First-principles data

| Formula | Symmetry | Case | Functional | Remark | Result |
|---|---|---|---|---|---|
| gaseous InH2(NEtMe) | - | name: (ethylmethylamido)dihydridoindium | binary-encounter-Bethe (BEB) theory on G0W0 levels//ωB97X-D3(BJ) | this method missed its lab check | peak total electron-impact ionization cross section 17.0 Å² |
| rhombohedral perovskite lanthanum aluminum oxide | - | Zr(La) | DD-RSH-CAM | - | distance from the Zr atom to its nearest neighbour, O (charge +1) 2.22 Å; displacement of the Zr atom from the lattice site (charge +1) 0.33 Å; distance from the Zr atom to its nearest neighbour, O (charge 0) 2.24 Å; displacement of the Zr atom from the lattice site (charge 0) 0.65 Å; distance from the Zr atom to its nearest neighbour, O (charge -1) 2.23 Å; displacement of the Zr atom from the lattice site (charge -1) 0.69 Å |
| OSG network (SiCOH) of composition Si32C16O48H32 whose bridging units are 25% CH2 | - | reaction Si-C + HBr → Si-Br + H-C of one molecule with one Si-C bond, scissile bond of 1.87 Å chosen to give a low-energy product, attacked Si center bearing 2 O and 2 C, departing C bearing 2 H and 2 Si, angled 103°, 114° and 116° from that bond | PBE0-D3(BJ) on r2SCAN+rVV10 geometries | the glass is a bond-switching model | theoretical gap of the cell at Γ (before the molecule comes) 7.13 eV; theoretical gap of the cell at Γ (with the molecule beside it, before it reacts) 7.19 eV; theoretical gap of the cell at Γ (at the transition state) 6.30 eV; theoretical gap of the cell at Γ (in the product) 7.14 eV |
| a-InGaZnO (In:Ga:Zn = 1:4:1) | - | O atom (neighbours Zn at 1.92 Å (which has 3 O), In at 1.99 Å (5 O), In at 2.15 Å (6 O); 2.84 Å from the defect) at interstitial H (charge -1; as H on metal; nearest metals Zn at 1.7 Å, Zn at 1.7 Å, Ga at 2.6 Å, Ga at 3.1 Å and In at 3.3 Å) | HSE06 ΔSCF on r2SCAN geometries | not checked against measurements; a learned potential made the glass; usually not the lowest form at this charge; without the cell's charged background, about 0.2 eV higher per unit of positive charge | core-level O 1s binding-energy shift (relative to its element's mean in the defect-free film) -0.95 eV |
| an O vacancy near the interface of amorphous Al2O3 on monolayer WSe2 | - | 5.8 Å into the amorphous Al2O3 from interface 1, at a site bonded to 4 Al | HSE06+D3(BJ) | one site in one model; a metastable level; this method missed its lab check | transition level above valence band of monolayer WSe2 (+1/0) 1.25 eV; transition level below conduction band of monolayer WSe2 (+1/0) 0.49 eV; transition level above valence band of amorphous Al2O3 (+1/0) 3.56 eV; transition level below conduction band of amorphous Al2O3 (+1/0) 1.87 eV |
| the aqueous conversion of [Fe(C2H3O2)(OH)(H2O)4] (octahedral, quintet, ligand bound by 1 carboxyl O) to [Fe(C2H3O2)(OH)(H2O)2] (trigonal bipyramidal, quintet, ligand bound by 2 carboxyl O) | - | balanced by liquid water; ligand, in any protonation state: acetate | r2SCAN-D4/SMD//B3LYP-D4 with no outer waters | not checked against measurements | standard Gibbs energy change at 25 °C -4.5 kJ/mol |
| the reaction Ti(N(CH3)2)3Cp(g) + 2 SiHCl3(g) + 8 H2(g) → TiSi2(s) + 3 HCN(g) + 8 CH4(g) + 6 HCl(g) | - | - | ωB97M(2) with measured sublimation enthalpies and rev-vdW-DF2's formation energy of the solid | the same calculation in ωB97M-V missed its lab check | reaction enthalpy at 298 K 1.87 eV |
| reaction Cu(hfac)2(g) + 5/2 [AlH(CH3)2]3(g) → CuAl(s) + Al(hfac)(CH3)2(g) + 11/2 AlH2(CH3)(g) + 7/2 CH3CCH(g) + 2 CO(g) + 6 HF(g) | - | hfac: hexafluoroacetylacetonate | RPBE//rev-vdW-DF2 | this method missed its lab check, putting depositions too far uphill | electronic reaction energy 10.03 eV; reaction free energy with each gas at 1 bar (200 °C) -1.76 eV; reaction free energy with each gas at 1 bar (300 °C) -3.94 eV; reaction free energy with each gas at 1 bar (400 °C) -6.10 eV |
| α-AlF3(01-12) at its sixfold site | - | reaction Al* + F* + HI(g) → AlI* + HF(g) at a top Al atom (originally bonded to 6 F), 1.92 nm² cell | RPBE//r2SCAN+rVV10 | not checked against measurements | reaction energy of the ligand's uptake 0.65 eV |
| Ta | Im-3m | S trapped at a vacancy, S next to 5 Ta | r2SCAN+rVV10 on rescaled r2SCAN geometries | not checked against measurements | binding energy of interstitial S to the vacancy (positive if they attract, without zero-point energy) 2.67 eV; binding energy of interstitial S to the vacancy (positive if they attract, with zero-point energy from r2SCAN) 2.71 eV |
| individual B atom on a defect-free, free-standing trigonal prismatic (1H) WS2 monolayer | - | - | transition-state theory on HSE06-D3(BJ) on r2SCAN+rVV10 geometries | not checked against measurements; bonds of the sheet break open; only between two bound sites, not for getting free; rough, by a factor of ten or more; no tunnelling | log10 of the rate of crossing the barrier through the sheet in s⁻¹ (from where it lands, 25 °C) 7.6; log10 of the rate of crossing the barrier through the sheet in s⁻¹ (from where it lands, 400 °C) 10.6 |
| a-InZnO (In:Zn = 1:5) | - | O atom (bonded to 4 Zn; 3.67 Å from the defect) at an O vacancy holding one H (charge +1; as H on metal; the missing O was bonded to 1 In and 3 Zn; nearest metals In at 2.0 Å, Zn at 2.1 Å, Zn at 2.3 Å, Zn at 3.1 Å and Zn at 3.2 Å) | LAK on r2SCAN geometries | such values missed their lab check; a learned potential made the glass | quadrupole coupling C_Q of ¹⁷O -2.00 MHz |